Within r2SCAN-D4/SMD//B3LYP-D4, H₃O⁺-assisted hydrolysis of the W–N bond of WO₂(OH)-NHWO₂OH (a model cluster for the oxidized tungsten nitride surface) in water (with 3 extra water molecules treated explicitly, 1 mol L⁻¹ etchant, via hydrolysis) (remark: this method missed its lab check; the metal has fewer neighbors than in many solids, so may react far more easily than its film; the metal may hold too few waters; ωB97M-V's barriers on metals are below measured ones; forms with a further bridge, which can be much lower, were left out) is found to have an activation free energy at 25 °C (largest rise from the reactants or any earlier minimum) of 36.5 kJ mol⁻¹ and a decadic logarithm of the Eyring–Polanyi rate per bond in s⁻¹ at 25 °C with etchant at 1 mol dm⁻³ of 6.4.

Within PBE0-D3(BJ)/SMD//B3LYP-D4, Si–O bond cleavage in SiF₃-OSn(OH)₃ (tin silicate cluster model) by HF in aqueous solution (with 3 extra explicit water molecules and 1 M etchant, via an associative route) (remark: this method missed its lab check; the metal has fewer neighbors than in many solids, so may react far more easily than its film; the metal may hold too few waters; forms with a further bridge, which can be much lower, were left out) is found to have an activation free energy at 25 °C (largest rise from the reactants or any earlier minimum) of 27.5 kJ mol⁻¹ and a decadic logarithm of the Eyring–Polanyi rate per bond in s⁻¹ at 25 °C with etchant at 1 mol dm⁻³ of 8.0.

Within ωB97M-V/SMD//B3LYP-D4, HCl-induced Hf–N bond rupture in the oxidized hafnium nitride surface model HfF₃-NHHf(OH)₃ under aqueous conditions (3 more waters included explicitly, 1 mol dm⁻³ etchant with its components already associated, metal first takes up the new ligand) (remark: this method missed its lab check; the metal has fewer neighbors than in many solids, so may react far more easily than its film; the metal may hold too few waters; ωB97M-V's barriers on metals are below measured ones; forms with a further bridge, which can be much lower, were left out) is found to have an activation free energy at 25 °C (largest rise from the reactants or any earlier minimum) of 66.5 kJ mol⁻¹ and a log10 of the pseudo-first-order Eyring rate constant per bond in s⁻¹ at 25 °C and 1 mol/L preassociated etchant of 1.1.

Within r2SCAN-D4/SMD//B3LYP-D4, the aqueous oxidation of the Si-Si bond of Si(OSiH3)(SiH3)(OH)-SiH3 (a cluster model of silicon with oxygen) by peracetic acid (3 further explicit waters, etchant at 1 mol/L, a second alternative to the lowest path found, one-step oxidation) (remark: this method missed its lab check) is found to have an activation free energy at 25 °C (largest rise from the reactants or any earlier minimum) of 45.0 kJ mol⁻¹.

the breaking of the Sn-O bond in a cluster model of SnO₂, Sn(OH)₃-OSn(OH)₃, on reaction with F⁻ in the aqueous phase (4 additional explicit water molecules, 1 M etchant, pathway in which the metal first binds the incoming group) was studied in r2SCAN-D4/SMD//B3LYP-D4 (remark: this method missed its lab check; the metal has fewer neighbors than in many solids, so may react far more easily than its film; the metal may hold too few waters; ωB97M-V's barriers on metals are below measured ones; forms with a further bridge, which can be much lower, were left out), where its activation free energy at 25 °C (largest rise from the reactants or any earlier minimum) equals 56.1 kJ mol⁻¹ and its decadic logarithm of the Eyring–Polanyi rate per bond in s⁻¹ at 25 °C with etchant at 1 mol dm⁻³ equals 3.0.

H₃O⁺-mediated Si–N hydrolysis in the SiN_x cluster model SiF₃-N(SiH₃)₂ in aqueous acid (explicit solvation +1 H₂O, etchant 1 mol·L⁻¹, associative alternative to the lowest path located) was studied in DLPNO-CCSD(T)/CBS//B3LYP-D4 plus ωB97M-V/SMD solvation (remark: this method missed its lab check; with so few waters the barrier may be far off; ωB97M-V's Si-N barriers are far below those from measured etch rates), where its activation free energy at 25 °C (largest rise from the reactants or any earlier minimum) equals 91.5 kJ mol⁻¹.

the aqueous cleavage of the B-O bond of BF2-OSi(OH)3 (a cluster model of borosilicate glass) by HF with HCl (3 further explicit waters, etchant at 1 mol/L, its parts already together, an alternative to the lowest path found, associative path) was studied in ωB97M-V/C-PCM//B3LYP-D4 (remark: this method missed its lab check; rough, as a constrained structure stands in for a saddle), where its activation free energy at 25 °C (largest rise from the reactants or any earlier minimum) equals 63.1 kJ mol⁻¹.

Within PBE0-D3(BJ)/SMD//B3LYP-D4, the aqueous cleavage of the Si-O bond of Si(OH)3-OB(OH)3⁻ (a cluster model of borosilicate glass) by HO2⁻ (keeping its O-O bond) (3 additional explicit H₂O, etchant at 1 mol L⁻¹, alternative pathway (associative) rather than the lowest found) (remark: this method missed its lab check; continuum solvation is poor at so high a charge) is found to have an activation free energy at 25 °C (largest rise from the reactants or any earlier minimum) of 72.4 kJ mol⁻¹.

Within DLPNO-CCSD(T)/CBS//B3LYP-D4 plus ωB97M-V/SMD solvation, Si-Si bond cleavage in Si(OH)₃-SiH₂F (a cluster model of silicon) by OH⁻ in aqueous solution (with 3 extra explicit water molecules and 1 M etchant, via an associative route) (remark: this method missed its lab check) is found to have an activation free energy at 25 °C (largest rise from the reactants or any earlier minimum) of 51.6 kJ mol⁻¹ and a decadic logarithm of the Eyring–Polanyi rate per bond in s⁻¹ at 25 °C with etchant at 1 mol dm⁻³ of 3.7.

Si–N bond cleavage in water of the SiON model cluster Si(OSiH₃)(NH₂)₂–NHSiH₃ by HF with added HCl (3 additional explicit water molecules, 1 M preassociated etchant, associative pathway) was studied in ωB97M-V/SMD//B3LYP-D4 (remark: this method missed its lab check; probably overstates the barrier, as another protonated group would leave first; ωB97M-V's Si-N barriers are far below those from measured etch rates), where its activation free energy at 25 °C (largest rise from the reactants or any earlier minimum) equals 33.3 kJ mol⁻¹ and its log10 of the pseudo-first-order Eyring rate constant per bond in s⁻¹ at 25 °C and 1 mol/L preassociated etchant equals 7.0.

the aqueous SiF₃-OSi(OH)₃ + OH⁻ reaction (Si–O cleavage, SiO₂ cluster model) (4 additional explicit H₂O, etchant at 1 mol L⁻¹, alternative pathway (associative) rather than the lowest found) was studied in PBE0-D3(BJ)/SMD//B3LYP-D4 (remark: this method missed its lab check; the vibrations don't confirm a saddle), where its activation free energy at 25 °C (largest rise from the reactants or any earlier minimum) equals 67.2 kJ mol⁻¹.

Within LC-ωPBE-D3(BJ)/SMD//B3LYP-D4, the OH⁻-induced splitting of the Si–N bond of the water-solvated silicon nitride cluster SiF₃-N(SiH₃)₂ (second alternative to the lowest reaction path found, via an associative mechanism, 6 extra explicit waters, c(etchant) = 1 mol/L) (remark: this method missed its lab check; rough, as a constrained structure stands in for a saddle; ωB97M-V's Si-N barriers are far below those from measured etch rates) is found to have an activation free energy at 25 °C (largest rise from the reactants or any earlier minimum) of 69.0 kJ mol⁻¹.

Within LC-ωPBE-D3(BJ)/SMD//B3LYP-D4, the OH⁻-induced splitting of the Si–N bond of the water-solvated silicon nitride cluster SiF₃-NHSi(NH₂)₃ (3 additional explicit H₂O, etchant at 1 mol L⁻¹, alternative pathway (associative) rather than the lowest found) (remark: this method missed its lab check; ωB97M-V's Si-N barriers are far below those from measured etch rates) is found to have an activation free energy at 25 °C (largest rise from the reactants or any earlier minimum) of 61.3 kJ mol⁻¹.

Within ωB97M-V/SMD//B3LYP-D4, the SiH₃-SiH₃ silicon cluster model with its Si-Si bond oxidized by HO₂⁻ in aqueous solution (1 mol L⁻¹ etchant, stepwise oxidation mechanism, no extra explicit waters) (remark: this method missed its lab check; with so few waters the barrier may be far off) is found to have an activation free energy at 25 °C (largest rise from the reactants or any earlier minimum) of 30.2 kJ mol⁻¹, a decadic logarithm of the Eyring–Polanyi rate per bond in s⁻¹ at 25 °C with etchant at 1 mol dm⁻³ of 7.5 and a log10 of the dilute-limit bimolecular TST rate constant per bond in M⁻¹ s⁻¹ at 25 °C of 7.5.

Si–H bond oxidation in SiH(OH)₂-H by aqueous peracetic acid (PAA) (3 additional explicit waters, etchant concentration 1 mol L⁻¹, via a stepwise oxidation mechanism, not the lowest route located) was studied in r2SCAN-D4/SMD//B3LYP-D4 (remark: this method missed its lab check), where its activation free energy at 25 °C (largest rise from the reactants or any earlier minimum) equals 54.9 kJ mol⁻¹.

Within PBE0-D3(BJ)/SMD//B3LYP-D4, the acidic hydrolysis of SiF₃-H with H₃O⁺ in aqueous solution (Si–H bond scission) (3 additional explicit H₂O, etchant at 1 mol L⁻¹, alternative pathway (associative) rather than the lowest found) (remark: this method missed its lab check; probably too high, as the hydronium must stay beside the bond) is found to have an activation free energy at 25 °C (largest rise from the reactants or any earlier minimum) of 98.4 kJ mol⁻¹.

the aqueous cleavage of the B-O bond of B(OH)2-OSi(OH)3 (a cluster model of borosilicate glass) by HF (1 further explicit water, etchant at 1 mol/L, associative path) was studied in ωB97M-V/C-PCM//B3LYP-D4 (remark: this method missed its lab check), where its activation free energy at 25 °C (largest rise from the reactants or any earlier minimum) equals 76.9 kJ mol⁻¹ and its decadic logarithm of the Eyring–Polanyi rate per bond in s⁻¹ at 25 °C with etchant at 1 mol dm⁻³ equals -0.7.

Within LC-ωPBE-D3(BJ)/SMD//B3LYP-D4, the aqueous Ge(SiH₃)(OH)F-SiH₃ + HF₂⁻ reaction (Ge–Si cleavage, SiGe cluster model) (3 additional explicit H₂O, etchant at 1 mol L⁻¹, alternative pathway (associative) rather than the lowest found) (remark: this method missed its lab check; rough, as a constrained structure stands in for a saddle; ωB97M-V's barriers for Ge and SiGe are far above those from measured etch rates) is found to have an activation free energy at 25 °C (largest rise from the reactants or any earlier minimum) of 153.5 kJ mol⁻¹.

the oxidative attack of H₂O₂ on the In–As bond of the In(OH)₂(H₂O)–AsH₂ cluster model of InAs in water (6 additional explicit waters, etchant concentration 1 mol L⁻¹, via a stepwise oxidation mechanism, not the lowest route located) was studied in LC-ωPBE-D3(BJ)/SMD//B3LYP-D4 (remark: this method missed its lab check; the metal has fewer neighbors than in many solids, so may react far more easily than its film; the metal may hold too few waters; ωB97M-V's barriers on metals are below measured ones), where its activation free energy at 25 °C (largest rise from the reactants or any earlier minimum) equals 141.5 kJ mol⁻¹.

Within ωB97M-V/SMD//B3LYP-D4, the aqueous oxidation of the Si-Ge bond of SiH(GeH3)2-GeH3 (a cluster model of SiGe) by ClO⁻ (3 further explicit waters, etchant at 1 mol/L, multistep oxidation) (remark: this method missed its lab check; only the oxidant's O transfer was searched, and its Cl transfer may be much faster; ωB97M-V's barriers for Ge and SiGe are far above those from measured etch rates) is found to have an activation free energy at 25 °C (largest rise from the reactants or any earlier minimum) of 65.6 kJ mol⁻¹, a decadic logarithm of the Eyring–Polanyi rate per bond in s⁻¹ at 25 °C with etchant at 1 mol dm⁻³ of 1.3 and a log10 of the dilute-limit bimolecular TST rate constant per bond in M⁻¹ s⁻¹ at 25 °C of 1.3.

NH₄⁺-assisted cleavage by F⁻ of the Si–O bond in a Si(OSiH₃)₂(OH)-OH cluster representing SiO₂ in water (3 additional explicit water molecules, 1 M preassociated etchant, alternative associative pathway, not the lowest path found) was studied in LC-ωPBE-D3(BJ)/SMD//B3LYP-D4 (remark: this method missed its lab check), where its activation free energy at 25 °C (largest rise from the reactants or any earlier minimum) equals 72.9 kJ mol⁻¹.

Within DLPNO-CCSD(T)/CBS//B3LYP-D4 plus ωB97M-V/SMD solvation, the aqueous cleavage of the Si-O bond of Si(OSiH3)(OH)2-OH (a cluster model of SiO2) by HF with HCl (3 further explicit waters, etchant at 1 mol/L, its parts already together, associative path) (remark: this method missed its lab check) is found to have an activation free energy at 25 °C (largest rise from the reactants or any earlier minimum) of 64.8 kJ mol⁻¹ and a log10 of the pseudo-first-order Eyring rate constant per bond in s⁻¹ at 25 °C and 1 mol/L preassociated etchant of 1.4.

Within LC-ωPBE-D3(BJ)/SMD//B3LYP-D4, the cleavage of the Al–As bond by HBr in water for the AlCl₂(H₂O)-AsH₂ cluster model of AlAs (3 more waters included explicitly, 1 mol dm⁻³ etchant with its components already associated, proceeds directly with no adduct) (remark: this method missed its lab check; another path, with a much lower barrier, may be taken instead; the metal has fewer neighbors than in many solids, so may react far more easily than its film; the metal may hold too few waters; ωB97M-V's barriers on metals are below measured ones) is found to have an activation free energy at 25 °C (largest rise from the reactants or any earlier minimum) of 48.0 kJ mol⁻¹ and a log10 of the pseudo-first-order Eyring rate constant per bond in s⁻¹ at 25 °C and 1 mol/L preassociated etchant of 4.4.

Within r2SCAN-D4/SMD//B3LYP-D4, the aqueous Ti(OH)₃-OTi(OH)₃ + OH⁻ reaction (Ti–O cleavage, TiO₂ cluster model) (with 6 extra water molecules treated explicitly, 1 mol L⁻¹ etchant, via hydrolysis) (remark: this method missed its lab check; the metal has fewer neighbors than in many solids, so may react far more easily than its film; the metal may hold too few waters; ωB97M-V's barriers on metals are below measured ones; forms with a further bridge, which can be much lower, were left out) is found to have an activation free energy at 25 °C (largest rise from the reactants or any earlier minimum) of 38.4 kJ mol⁻¹ and a decadic logarithm of the Eyring–Polanyi rate per bond in s⁻¹ at 25 °C with etchant at 1 mol dm⁻³ of 6.1.

Within PBE0-D3(BJ)/SMD//B3LYP-D4, the aqueous cleavage of the Ga-N bond of GaCl2(H2O)-NHGa(OH)2(H2O) (a cluster model of GaN) by HF2⁻ (3 further explicit waters, etchant at 1 mol/L, an alternative to the lowest path found, a path on which the metal first binds the new group) (remark: this method missed its lab check; the metal has fewer neighbors than in many solids, so may react far more easily than its film; the metal may hold too few waters; ωB97M-V's barriers on metals are below measured ones; forms with a further bridge, which can be much lower, were left out) is found to have an activation free energy at 25 °C (largest rise from the reactants or any earlier minimum) of 57.0 kJ mol⁻¹.

Within r2SCAN-D4/SMD//B3LYP-D4, the aqueous oxidation of the Si-Si bond of SiH2F-SiH3 (a cluster model of silicon) by ClO⁻ (3 further explicit waters, etchant at 1 mol/L, multistep oxidation) (remark: this method missed its lab check; rough, as its top isn't a saddle; only the oxidant's O transfer was searched, and its Cl transfer may be much faster) is found to have an activation free energy at 25 °C (largest rise from the reactants or any earlier minimum) of 38.3 kJ mol⁻¹ and a decadic logarithm of the Eyring–Polanyi rate per bond in s⁻¹ at 25 °C with etchant at 1 mol dm⁻³ of 6.1.

the Si-Si bond rupture of Si(OH)F-Si under attack by HF (with H₃O⁺) in aqueous solution, on an edge of a ten-atom cage of silicon with H caps, as on a (100) face (cluster model) (3 extra explicit water molecules, etchant 1 M with components pre-complexed, second non-lowest alternative, associative route) was studied in r2SCAN-D4/SMD//B3LYP-D4 (remark: this method missed its lab check), where its activation free energy at 25 °C (largest rise from the reactants or any earlier minimum) equals 91.1 kJ mol⁻¹.

aqueous HF/H₃PO₄ etching of the B–O bond of B(OH)F-OSi(OH)₃ (borosilicate glass cluster model) (3 additional explicit water molecules, 1 M preassociated etchant, alternative associative pathway, not the lowest path found) was studied in PBE0-D3(BJ)/SMD//B3LYP-D4 (remark: this method missed its lab check; rough, as a constrained structure stands in for a saddle), where its activation free energy at 25 °C (largest rise from the reactants or any earlier minimum) equals 48.5 kJ mol⁻¹.

Within ωB97M-V/SMD//B3LYP-D4, Si-N cleavage by F⁻(aq) + NH₄⁺(aq) in Si(NH₂)F₂-N(SiH₃)₂ (SiN cluster model) (3 additional explicit water molecules, 1 M preassociated etchant, associative pathway) (remark: this method missed its lab check; probably overstates the barrier, as another protonated group would leave first; counts from a minimum that may not be reached; ωB97M-V's Si-N barriers are far below those from measured etch rates) is found to have a Gibbs energy of activation at 25 °C taken as the largest increase from the reactants or any preceding minimum on or off the reaction path of 43.8 kJ mol⁻¹ and a log10 of the pseudo-first-order Eyring rate constant per bond in s⁻¹ at 25 °C and 1 mol/L preassociated etchant of 5.1.

Within LC-ωPBE-D3(BJ)/SMD//B3LYP-D4, the oxidative attack of H₂SO₅ on the Si–Ge bond of the SiH(GeH₃)₂–GeH₃ cluster model of SiGe in water (one-step oxidation by 1 molar preassociated etchant with 3 added explicit waters) (remark: this method missed its lab check; ωB97M-V's barriers for Ge and SiGe are far above those from measured etch rates) is found to have an activation free energy at 25 °C (largest rise from the reactants or any earlier minimum) of 159.2 kJ mol⁻¹ and a log10 of the pseudo-first-order Eyring rate constant per bond in s⁻¹ at 25 °C and 1 mol/L preassociated etchant of -15.1.

Within r2SCAN-D4/SMD//B3LYP-D4, the cleavage of the Si–O bond by H₃PO₄ in water for the Si(OSiH₃)₂(OCH₃)-OSiH₃ cluster model of SiO₂ (second alternative to the lowest reaction path found, via an associative mechanism, 3 extra explicit waters, c(etchant) = 1 mol/L) (remark: this method missed its lab check) is found to have an activation free energy at 25 °C (largest rise from the reactants or any earlier minimum) of 65.6 kJ mol⁻¹.

H₃PO₄-induced Ti–N bond rupture in the oxidized titanium nitride surface model TiF₃-NH₂ under aqueous conditions (3 additional explicit water molecules, 1 M etchant, pathway in which the metal first binds the incoming group) was studied in PBE0-D3(BJ)/SMD//B3LYP-D4 (remark: this method missed its lab check; the metal has fewer neighbors than in many solids, so may react far more easily than its film; the metal may hold too few waters; ωB97M-V's barriers on metals are below measured ones), where its activation free energy at 25 °C (largest rise from the reactants or any earlier minimum) equals 46.0 kJ mol⁻¹ and its decadic logarithm of the Eyring–Polanyi rate per bond in s⁻¹ at 25 °C with etchant at 1 mol dm⁻³ equals 4.7.